Simulation summary

| Compound | Symmetry | Functional | Remark | Bulk over shear modulus | Longitudinal sound speed [km/s] | Transverse sound speed [km/s] | Mean sound speed [km/s] | Debye temperature [K] | Minimum lattice thermal conductivity [W/(m K)] |
|---|---|---|---|---|---|---|---|---|---|
| Ag$_{2}$MgInS$_{4}$ | I-4 | DFT (r2SCAN) | metallic, and in good metals electrons carry most of the heat | 5.71 | 4.16 | 1.57 | 1.78 | 184 | 0.49 |
| CsPaSe$_{3}$ | Pm-3m | r2SCAN+rVV10 | - | 1.94 | 4.07 | 2.25 | 2.51 | 232 | 0.46 |
| SrLaAg2 | P4/mmm | DFT (r2SCAN) | metallic, and in good metals electrons carry most of the heat | 2.33 | 3.11 | 1.62 | 1.82 | 176 | 0.38 |
| La$_{6}$Si$_{2}$AsTe$_{3}$ | C2/m | r2SCAN+rVV10 | metallic, and in good metals electrons carry most of the heat | 1.72 | 4.32 | 2.47 | 2.75 | 257 | 0.51 |
| Cs$_{2}$PtH$_{6}$ | Fm-3m | DFT (r2SCAN) | - | 2.57 | 2.23 | 1.13 | 1.27 | 139 | 0.34 |
| Fe$_{3}$O$_{2}$F$_{4}$ | C2/m | r2SCAN+U | - | 2.59 | 6.90 | 3.49 | 3.91 | 517 | 1.5 |
| La$_{3}$Au$_{2}$Zn$_{4}$ | C2/m | DFT (r2SCAN) | metallic, and in good metals electrons carry most of the heat | 3.74 | 3.26 | 1.45 | 1.64 | 171 | 0.42 |
| YCrO4F | C2/m | DFT (r2SCAN) | - | 2.76 | 5.67 | 2.80 | 3.15 | 380 | 1.0 |